Crystal, Case, Theory, Remark, Log10 of the forward rate constant in s⁻¹ (200 °C), Log10 of the forward rate constant in s⁻¹ (300 °C), Log10 of the forward rate constant in s⁻¹ (400 °C)
reaction Ru(Me-amd)(CO)* → Ru(CO)* + Me-amd* on Ru(10-15) precovered with 11.8 O per nm², "1.35 nm² cell, Me-amd: N,N'-dimethylacetamidinate", harmonic transition-state theory on optB88-vdW//rev-vdW-DF2, the same calculation in rev-vdW-DF2 missed its lab check on clean surfaces' barriers; the saddle has no imaginary mode on a rigid slab; the search may have missed a lower arrangement of the layer; DFT didn't follow the whole path, -3.4, -1.0, 0.8